Calculated properties

We ran rev-vdW-DF2//r²SCAN+rVV10 on the etch step (*Si)3Si• + CH2F2(g) → (*Si)3SiF + CH2F(g) (the dangling bond taking F from CH2F2) on H-covered Si(111) with one adatom bound to each topmost Si (1.15 nm² surface cell) (remark: not checked against measurements) and found that its E_ads = E(surface + reactant) − E(surface) − E(reactant) is -0.17 eV, its ΔE (separated reactants → separated products) is -0.50 eV, its final-state energy relative to the separated reactants (products still adsorbed) is -0.64 eV and its desorption energy of the gas-phase product is 0.14 eV.